Computed values

Formula; Space group; System; Method; Remark; Result
ZnLa2N2; #139; -; WC; doubtful: it includes the strain energy of another functional's geometry; formation energy -1.22 eV per atom
PtSi; Pm-3m; on the lattice of RuSi; DFT (LDA); without LO-TO splitting; highest-frequency Γ mode without LO–TO splitting 238 cm-1
ordered Ga0.8Al0.2P0.4Sb0.6; #8; -; HSE12s; -; electron effective mass m* 0.22 mₑ
Rb2ZrCl2Br4; #12; ε_[010] = +2%, uniaxial; DD-RSH-CAM; -; calculated electronic band gap 5.76 eV